2-atom cluster of tin on an α-cristobalite SiO2(101) slab terminated with 4.9 single silanols nm⁻², unreacted with the surface
functional: r2SCAN+rVV10
remark: this method missed its lab check
energy of the heaped or upright form less the flat-lying form: 0.13 eV

a 5-atom Pt cluster on a free monolayer of MoS2, with one top S in 16 missing, unreacted with the surface
functional: r2SCAN+rVV10
remark: this method missed its lab check; the flat form isn't level
energy of the heaped or upright form less the flat-lying form: -1.53 eV

5-atom Ag cluster on bare Ti-terminated TiN(111), unreacted with the surface
functional: PBEsol
remark: the same calculation in r2SCAN+rVV10 missed its lab check; the slab's magnetism may be an artefact
energy of the heaped or upright form less the flat-lying form: 1.12 eV